Computed values

| formula | space group | functional | result |
|---|---|---|---|
| ZnGaAl2 | P4/mmm | r2SCAN | spectral reflectance R(λ) at 450 nm 90 %; spectral reflectance R(λ) at 550 nm 89 %; spectral reflectance R(λ) at 633 nm 85 %; spectral reflectance R(λ) at 650 nm 83 % |
| CaCu4Si2 | I4/mcm | r2SCAN | unscreened Drude plasma energy 5.26 eV; lowest principal unscreened plasma frequency 5.06 eV; energy of the lowest plasmon mode 15.27 eV; total solar absorptance of an opaque surface 45 %; luminous transmittance of a 10 nm thick film 34 %; spectral width of the indefinite-permittivity range 0.00 eV |